DFT results

Task: estimate the HSE06 on r2SCAN+rVV10 geometries result for ML GeS (structure type: SnS) (ε_xx = ε_yy = -4%, non-polar configuration with a and b of the polar phase) (remark: not checked against measurements).
Answer: relative energy E_rel with the polar configuration as reference 643.29 meV per 4-atom cell

Q: What does DFT-LDA give for an SnS-type monolayer of GeSe (at +4% biaxial strain, in a form with the cell's two metals shifted opposite ways, on the polar form's lattice) (remark: not checked against measurements)?
A: The relative energy E_rel with the polar configuration as reference is 89.39 meV per 4-atom cell.